optB88-vdW gives Mo$_2$ZrTe$_6$ in #162 a formation enthalpy of -0.32 eV atom⁻¹. DFT-r2SCAN gives CaCoOS in Cmc21 a magnetization M of 0.00 μ_B/atom.